DFT results

Q: What does r²SCAN on r²SCAN+rVV10 geometries give for a C atom (in C2H8NSi; bonded to 3 H and N; C-N 1.48 Å) of reacted SiH3(NMe2) (split into C2H8NSi (on O and Zn) and H (on Ga)) on clean surface of InGaZnO4 in the amorphous phase (adsorption density 0.86 nm⁻²) (remark: one small patch, and a learned potential made the glass; other products may be lower)?
A: The Bader effective charge of carbon in the ground state is 0.35 e, the QTAIM charge of C in the presence of the core hole, including the hole's charge is -0.79 e and the number of electrons gained by the adsorbate on core-hole formation from Bader analysis, which overestimates the charge transfer is 0.15.